DFT results

Crystal, Case, Theory, Remark, Result
"silanol-terminated SiO₂(101) in the α-cristobalite structure, αOH = 4.9 OH/nm² (single silanols only)", "reaction O-AlMe2* → O-Al(CH2)* + CH4 (hydrogen transfer between ligands; following O-H* + AlMe3 → O-AlMe2* + CH4; the grafted Al is bonded to one O and one OH of the surface), surface cell area 1.63 nm²", transition-state theory on r²SCAN+rVV10, not checked against measurements; a lower path may exist, log10(k/s⁻¹) at 100 °C -27.1; log10(k/s⁻¹) at 200 °C -18.6; log10(k/s⁻¹) at 300 °C -13.1; log10(k/s⁻¹) at 400 °C -9.1
"N-doped amorphous In-Ga-O (one N_O, In:Ga = 2:1)", "on O site, pre-defect bond distances 1.90 Å to Ga and 2.14/2.20/2.43 Å to In", DD-PBE0, "a learned potential made the glass; not checked against measurements, and a related check on crystals missed; a single hole may be bound too weakly; one site in one model", transition level ε(+/0) measured down from the CBM 0.80 eV; transition level ε(0/-) measured down from the CBM 1.04 eV; transition level ε(+/0) measured from the VBM 2.41 eV; transition level ε(0/-) measured from the VBM 2.18 eV
Ir(CH₂CHCH₂)₃* → Ir(CH₂CHCH₂)₂(CH₂CHCH)* + H* on Al/Ir-terminated IrAl(110), -, harmonic transition-state theory on optB88-vdW//rev-vdW-DF2, "the same calculation in rev-vdW-DF2 missed its lab check on barriers; the barrier may be too low, as DFT didn't follow the whole path", "log10 of the forward rate coefficient in s⁻¹ at 200 °C 10.4; log10 of the forward rate coefficient in s⁻¹ at 300 °C 10.8; log10 of the forward rate coefficient in s⁻¹ at 400 °C 11.2; log10(k_rev/s⁻¹) at 300 °C, per site at unit coverages -10.3; log10 of the reactive sticking coefficient at 300 °C -1.0"
single-electron reduction of the [Ru(C₃H₂O₄)(H₂O)₄]⁺ cation to its neutral form in water, "ligand, in any protonation state: malonate", ωB97M-V/SMD//B3LYP-D4 with 12 explicit outer waters, the method's mean absolute error on like measurements is 0.19 V, standard electrode potential vs SHE 0.04 V